Formula	Space group	Case	Functional	Remark	¹⁷⁷Hf principal hyperfine coupling constant (smallest in magnitude) [MHz]	Intermediate-magnitude principal value of the ¹⁷⁷Hf hyperfine tensor [MHz]	Principal component of A(¹⁷⁷Hf) with the largest absolute value [MHz]
m-hafnium oxide	-	W–Ca defect pair (W$_{\mathrm{Hf}}$–Ca$_{\mathrm{Hf}}$), charge -1, spin 1/2, about C1 symmetry, nucleus: Hf with 7 O at 2.03 to 2.33 Å, 3.4 Å from the atom with the most spin	HSE06	hardly checked against measurements for such a metal; the isotropic part lacks core polarization	5.53	6.17	8.15
ordered Hf$_{0.5}$Zr$_{0.5}$O$_{2}$	Pc, no. 7	Ta replacing Hf (Ta$_{\mathrm{Hf}}$), polar orthorhombic phase, Hf and Zr in alternate (001) planes, charge -1, spin 1, about C1 symmetry, nucleus: Hf with 7 O at 2.05 to 2.22 Å, 3.48 Å from the atom with the most spin	HSE06	hardly checked against measurements for such a metal; the isotropic part lacks core polarization	8.56	9.18	9.54